Computed values

| Crystal | Symmetry | Theory | Remark | Magnetization M [μB/atom] |
|---|---|---|---|---|
| Ta2WVO8 | P3m1 | rev-vdW-DF2 | doubtful | 0.09 |